Simulation summary

r2SCAN predicts that a neutral V vacancy (14-fold site) in V5GaB2 (I4/mcm) (32-atom cell, from the pure elements) has a formation energy of 3.22 eV. PBEsol gives a neutral vanadium vacancy defect (Va_V) (16-fold site) in Ti2V11 (R-3m, #166) (cell size N_atoms = 52) a density of states within about 0.4 eV of the Fermi level of 1.343 states/eV per atom. PBEsol+U+SOC gives beryllium substituting for indium (Be_In) in wolframite-type indium orthovanadate (site fraction 1/4) a net spin moment of the cell of 1 μB, a largest spin moment on one atom of 0.509 μB and a largest orbital moment on one atom, in size of 0.003 μB. HISS predicts that the (001) surface of BaTiO3 (P21/m) (18.9 Å film) has an electron affinity of 0.87 eV. Experimentally, BaTiO3 (P4mm) has an electron affinity of 3.82 eV. PBEsol predicts that EuZn2Ga2 (P4/nmm, #129) has a calculated band gap of 0.00 eV. PBEsol gives a neutral Xe interstitial in Sr3P2 (P-3m1) (30-atom cell, P-rich) a formation energy of 2.17 eV. MS1 gives the (100) surface of HfO2 (Pmn21) (3.4 Å film) (remark: doubtful: it includes the strain energy of another functional's geometry) a surface energy of 1.17 J/m². HSE03+SOC gives TaNbMoP3 (Cm) a calculated band gap of 0.00 eV. HSE06 predicts that an ordered In0.25Al0.75Sb(010) slab (Cm, #8) (film thickness 6.6 Å) has a surface energy of 0.59 J/m². MS1 predicts that Nb substituting for Si in CdI2-type SiS2 (P-3m1) (11.1% Nb) has a net spin moment of the cell of 0.999 μB and a largest spin moment on one atom of 0.608 μB. r2SCAN gives the (11-20) surface of CaAu2Al (R-3m) (4.5 Å film) a calculated band gap of 0.00 eV. LDA predicts that ordered MoS0.25Se0.5Te1.25 (Cm, #8) has a calculated widest gap near the Fermi level of 0.626 eV and a calculated gap between filled and empty levels of 0.626 eV. MACE-MPA-0 (machine-learned potential) gives the (101) surface of TaPt (P4/mmm) (9.2 Å film) a surface energy of 2.04 J/m². r2SCAN+D3(BJ) predicts that neutral antisite arsenic on the phosphorus sublattice (As_P) (site 1 of 6) in ordered In0.875Ga0.125P0.75As0.25 (Pm, #6) (32-atom supercell, referenced to the pure elements) has a formation energy of 0.07 eV. SevenNet-0 (machine-learned potential) predicts that ordered Cd0.8Zn0.2Se0.4S0.4Te0.2 (C2, #5) has a shear modulus (Hill average) of 13.82 GPa, a Young's modulus (Hill average) of 37.70 GPa, a highest zone-centre vibration of the computed cell of 250.3 cm⁻¹, an energy of mixing from Cd4ZnS4Te and Cd4ZnSe4Te in the Imm2 structure of 1.993 meV/atom, a Poisson's ratio (Hill average) of 0.364 and a longitudinal speed of sound in a polycrystal of 3.557 km/s. r2SCAN predicts that Ca3Pd2In3Ge (P-62m) has a formation energy of -0.65 eV per atom. HSE06 gives a neutral molybdenum vacancy defect (Vac_Mo) (site 3 of 5) in Mo12PtSi3 (Pmmm, #47) (cell size N_atoms = 32) a density of states within about 0.4 eV of the Fermi level of 0.507 states/eV per atom. r2SCAN predicts that gold substituting for cobalt (Au_Co) (site 1 of 5) in Fe3Co5 (P3m1, #156) (x_Au = 5%) has a lattice constant a of 2.506 Å, a lattice constant c of 16.84 Å, a mean distance from the doped site to its 12 nearest neighbours of 2.558 Å and a change in volume per atom of 2.055 %. HISS gives BiInS3 (Pnma, #62) an electron effective mass of 0.41 electron masses. r2SCAN predicts that a neutral Sc-on-Al antisite in ScFeAl2 (P4/mmm) (32-atom cell, from the pure elements) (remark: doubtful: it relaxed to a cell whose proportions differ from the given one's by over 8%) has a formation energy of 0.88 eV. OFR2 predicts that W6Ag (C2/m) (remark: doubtful: it includes the strain energy of another functional's geometry) has a formation energy of 0.34 eV per atom. PET-MAD-S 1.6 (machine-learned potential) gives a neutral Ag-on-Mg antisite in MgAgZn2 (I-4m2) (32-atom cell, from the pure elements) a formation energy of 0.29 eV. PBEsol predicts that copper substituting for iron (Cu_Fe) (next to 8 Fe) in Fe9PtNi2 (P4/mmm, #123) (site fraction 1/18) has a lattice constant a of 3.552 Å, a lattice constant c of 10.73 Å, a mean distance from the doped site to its 8 nearest neighbours of 2.502 Å and a change in volume per atom of -2.437 %. r2SCAN gives the (001) surface of Zr2CoGe (P21/m) (20.6 Å film) a surface energy of 1.77 J/m².